Calculated properties

Si dangling bond (three O back bonds) near the SiO2/Si(001) interface (model 2), 2.6 Å into the amorphous SiO2 from interface 1, total charge 0, reaction: Si-H + H′2 → Si-H′ + HH′ by RPBE (remark: one path at one site in one model; the same calculation in HSE06 missed its lab check) → EIS − [E(neutral passivated site) + E(H2, gas)] 0.10 eV, energy of the transition state with respect to a lone neutral passivated site and a free H2 molecule 2.99 eV, energy of the final configuration relative to an isolated uncharged passivated centre and one H2 molecule in vacuum 0.24 eV
the gas-phase reaction SnCl3(NEtMe) → SnCl3(NHMe) + C2H4 by PBE0-D3(BJ) (remark: not checked against measurements) → ΔH(298 K) of reaction 95.9 kJ mol⁻¹, ΔrS(298 K, 1 bar) 174 J/(mol K)
non-crystalline InGaZnO4, O atom (bonded to 2 Ga and 1 Zn at 1.83 to 1.99 Å), defect-free, melt-quenched sample 5 by r2SCAN (remark: such values missed their lab check; a learned potential made the glass; the sign means little, as η is near 1) → ¹⁷O quadrupole coupling constant (C_Q) -5.67 MHz, quadrupolar asymmetry 0.97
zincblende AlAs (F-43m), germanium incorporated on the aluminum sublattice, charge +1, atom: As with 1 Ge at 2.46 Å and 3 Al at 2.49 Å, 2.5 Å from the defect by HSE06 ΔSCF on r2SCAN geometries (remark: such values missed their lab check) → As 3d core-electron binding energy shift (ΔCEBE) relative to the pristine lattice 0.74 eV
α-Si3N4 (P31c), platinum incorporated on the silicon sublattice, 6c site, 4-fold coordinated by nitrogen, average site–N distance 1.74 Å by r2SCAN → distance between Pt and its nearest neighbor N in the +2 charge state 1.85 Å, displacement of Pt from the lattice site in charge state +2 0.31 Å, distance between Pt and its nearest neighbor N in the +1 charge state 1.87 Å, displacement of Pt from the lattice site in charge state +1 0.34 Å, distance between Pt and its nearest neighbor N in the -1 charge state 2.01 Å, displacement of Pt from the lattice site in charge state -1 0.39 Å
the reaction HCOO* → HCO* + O* on Co(0001) by rev-vdW-DF2 → r(O···C) of the scissile bond in the transition structure 1.80 Å, magnitude of the imaginary frequency at the transition state in the rigid-slab approximation 336 1/cm, net Bader charge of the adsorbate at the transition state -1.08 e, change in forward activation energy on including zero-point energy -0.07 eV
first intermediate in the aqueous cleavage of the Si-O bond of Si(OH)F2-OSiH3 (a cluster model of SiO2) by H2O2 (keeping its O-O bond), 3 further explicit waters, etchant at 1 mol/L, associative path; at this point: adduct by ωB97M-V/SMD//B3LYP-D4 → WBI(Si–O_leaving) 0.68, IAO charge on the central Si atom 1.96 e, leaving O atom charge (IAO) -1.02 e
Ga dangling bond with two Sb and one O back-bond near the Al2O3/Ga-terminated GaSb(001) interface, 0.2 Å into the GaSb from interface 1, the upper cation-terminated (001) face of GaSb against Al2O3, total charge 0, reaction: Ga• + H2 → Ga-H + H by HISS + transition-state theory with a kT/h prefactor (remark: one path at one site in one model; the released atom ends up bonded, not free; the products have a lower arrangement; not checked against measurements) → log10(k_reverse [s⁻¹]) at 125 °C, incl. ZPE -1.5, log10(k_reverse [s⁻¹]) at 400 °C, incl. ZPE 4.6